First-principles data

Q: What does hybrid DFT (HSE06) give for the (100) surface plane of HfNi2Cu (space group I4/mmm) (5.6 Å thin film)?
A: The calculated band gap is 0.00 eV.

Q: What does HSE12s give for WRh3Al2 (space group P4/mmm)?
A: The calculated band gap is 0.00 eV.